Computed values

Q: What does r2SCAN with spin-orbit coupling give for orthorhombic SrTcO3?
A: The magnetic canting angle θ is 0.94 deg and the weak ferromagnetic component of the moment per magnetic ion is 0.040 Bohr magnetons.

Task: estimate the r2SCAN+U with spin-orbit coupling result for orthorhombic LaFeO3 (Pnma).
Answer: magnetic canting angle θ 0.42 deg and weak ferromagnetic component of the moment per magnetic ion 0.034 Bohr magnetons